LiBaYSe₃ (No. 11)
functional: r²SCAN+rVV10
ΔHf: -2.10 eV atom⁻¹

Fe₅CoP₃ (No. 38)
functional: r2SCAN meta-GGA
ΔHf: -0.32 eV atom⁻¹

NaRu₄P₄ (No. 129)
functional: r²SCAN+rVV10
ΔHf: -0.60 eV atom⁻¹

Ca₂Ni₅B₂ (No. 166)
functional: DFT (PBE)
ΔHf: -0.34 eV atom⁻¹

In2TeS (Pmmn)
functional: r²SCAN+rVV10
ΔHf: -0.54 eV atom⁻¹

K₆Ni₅Mn₆O₂₁(O₂) (No. 1)
functional: r²SCAN+U
ΔHf: -1.64 eV atom⁻¹

VPdIn (No. 194)
functional: DFT (PBE)
ΔHf: -0.14 eV atom⁻¹

Fe₂V₂O₅(PO₄)₂ (No. 5)
functional: r²SCAN+U
ΔHf: -2.18 eV atom⁻¹

Tl₂SnS₃ (No. 12)
functional: r²SCAN+rVV10
ΔHf: -0.50 eV atom⁻¹

Sm₇Ag₃₃In₈ (No. 216)
functional: r2SCAN meta-GGA
ΔHf: -0.22 eV atom⁻¹

CeSi2 (P6/mmm)
functional: BEEF-vdW
ΔHf: -0.64 eV atom⁻¹
expt.: CeSi2 (I41/amd): formation enthalpy = -50 kcal/mol (298 K)

CsZn₂AlTe₄ (No. 40)
functional: r2SCAN meta-GGA
ΔHf: -0.74 eV atom⁻¹

Na₅AuO₃ (No. 66)
functional: r2SCAN meta-GGA
ΔHf: -1.24 eV atom⁻¹

VRu₂Rh (No. 63)
functional: r2SCAN meta-GGA
ΔHf: -0.25 eV atom⁻¹

Ti₂Rh₆B (No. 225)
functional: DFT (PBE)
ΔHf: -0.69 eV atom⁻¹

LaAgPb (P63mc)
functional: r2SCAN meta-GGA
ΔHf: -0.62 eV atom⁻¹

LiMn₂O₂(AsO₄) (No. 2)
functional: r²SCAN+U
ΔHf: -1.91 eV atom⁻¹

Ti5BSb3 (P63/mcm)
functional: r2SCAN meta-GGA
ΔHf: -0.67 eV atom⁻¹

LiCa2Os3 (R-3m)
functional: r2SCAN meta-GGA
ΔHf: 0.02 eV atom⁻¹

SrNi4Si4 (I4/m)
functional: r2SCAN meta-GGA
ΔHf: -0.50 eV atom⁻¹

Zn2Hf3Ta2O13 (P1), no spin
functional: HSE06 hybrid DFT
ΔHf: -2.92 eV atom⁻¹

calcium tetraborate (No. 5)
functional: r2SCAN meta-GGA
ΔHf: -2.79 eV atom⁻¹
expt.: CaB4O7 (P21/c): formation enthalpy = -798.8 kcal/mol (single crystal, 298 K)

silica (No. 5)
functional: DFT (PBE)
ΔHf: -2.75 eV atom⁻¹
expt.: SiO2 (low quartz (α-quartz), P3121): formation enthalpy = -910.9 kJ/mol, or -3.147 eV/atom (298 K)

KCd₄P₃ (No. 63)
functional: r2SCAN meta-GGA
ΔHf: -0.26 eV atom⁻¹